DFT results

Sc2Br3Cl (C2/m) by r²SCAN+rVV10 → computed least direct gap 0.47 eV